crystal; system; theory; remark; reaction energy referenced to isolated reactants, with the products fully separated [eV]
Ge dangling bond back-bonded to three Ge atoms near the GeO2/Ge(111) interface; 1.0 Å into the Ge from interface 1, total charge 0, reaction: Ge• + H2 → Ge-H + H; LC-ωPBE; "one path at one site in one model; may include a change elsewhere in the stack; not checked against measurements"; 1.24
Si dangling-bond defect with mixed Si2O back-bonding near the Si(001)-SiO2 interface (model 3); 0.7 Å into the Si from interface 2, total charge 0, reaction: Si• + H2 → Si-H + H; HISS; "one path at one site in one model; the same calculation in HSE06 missed its lab check"; 1.13
an N dangling bond (backed by two Al and one Ga) near the interface of Si3N4 on the polar faces of Al0.25Ga0.75N; 0.8 Å into the Al0.25Ga0.75N from interface 2, the N face, (000-1), of Al0.25Ga0.75N against Si3N4, total charge 0, reaction: N• + H2 → N-H + H; r2SCAN; "one path at one site in one model; not checked against measurements"; -0.07
Ga dangling bond with two Sb and one O back-bond near the Al2O3/Ga-terminated GaSb(001) interface; 0.2 Å into the GaSb from interface 1, the upper cation-terminated (001) face of GaSb against Al2O3, total charge 0, reaction: Ga• + HF → Ga-F + H; LC-ωPBE; "one path at one site in one model; an end point may not be fully relaxed; not checked against measurements"; 0.28
Si dangling bond back-bonded to three Si atoms near the HfSiO4/Si(001) interface; 0.6 Å into the Si from interface 1, the upper (001) face of Si against HfSiO4, total charge 0, reaction: Si• + HCl → Si-Cl + H; r2SCAN+rVV10; "one path at one site in one model; not checked against measurements"; 0.84
SiO2 on biaxially strained Si0.75Ge0.25(110) (in-plane lattice constant of Si); Si dangling bond (backed by three Si, a centre of the Pb family) near the interface, 0.7 Å into the Si0.75Ge0.25 from interface 2, total charge 0, reaction: Si• + H2 → Si-H + H; r2SCAN+rVV10; "one path at one site in one model; the same calculation in HSE06 missed its lab check"; 1.27
Si₂Ge-back-bonded Ge dangling bond near the interface of SiO2 with strain-free Si0.25Ge0.75(001); 1.4 Å into the Si0.25Ge0.75 from interface 1, total charge 0, reaction: Ge• + H2 → Ge-H + H; HISS; "one path at one site in one model; the same calculation in HSE06 missed its lab check"; 1.37
near-interface Si dangling bond with three N back-bonds at Si3N4 on both polar faces of GaN; 1.0 Å into the amorphous Si3N4 from interface 2, the N face, (000-1), of GaN against Si3N4, total charge 0, reaction: Si• + HF → Si-F + H; HSE06; "one path at one site in one model; not checked against measurements"; -0.65
a Ge dangling bond (backed by two Ge and one O) near the interface of SiO2 on Ge(001); 0.6 Å into the Ge from interface 1, total charge 0, reaction: Ge• + H2 → Ge-H + H; HSE06; "one path at one site in one model; not checked against measurements"; 1.40
Si_2O≡Si dangling bond near the interface in Si(001)/SiO2/Hf0.5Zr0.5O2; 0.5 Å into the Si from interface 4, the lower (001) face of Si against SiO2, total charge 0, reaction: Si• + H2 → Si-H + H; r2SCAN+rVV10; "one path at one site in one model; the same calculation in HSE06 missed its lab check"; 0.99
a Ge dangling bond (backed by two Si and one Ge) near the interface of SiO2 on relaxed Si0.5Ge0.5(001); 0.9 Å into the Si0.5Ge0.5 from interface 1, total charge 0, reaction: Ge• + H2 → Ge-H + H; HISS; "one path at one site in one model; the same calculation in HSE06 missed its lab check"; 1.19
a Ga dangling bond (backed by three N) near the interface of SiO2 on the polar faces of GaN; 0.7 Å into the GaN from interface 1, the Ga face, (0001), of GaN against SiO2, total charge 0, reaction: Ga• + H2 → Ga-H + H; HSE06; "one path at one site in one model; an end point may not be fully relaxed; not checked against measurements"; 1.24